First-principles data

We ran PBEsol on MoNi₄Cu (I422) and found that its reflectivity at 589 nm is 59.51 %, its refractive index at 589 nm is 4.419, its extinction coefficient κ (λ = 589 nm) is 3.781, its refractive index at 193 nm is 1.262 and its extinction coefficient κ (λ = 193 nm) is 2.360.
We ran PBEsol on NbAs (Pnma) (on the lattice of MoAs) and found that its reflectivity at 589 nm is 46.93 %, its refractive index at 589 nm is 3.627, its refractive index at 193 nm is 2.211 and its extinction coefficient κ (λ = 193 nm) is 2.601.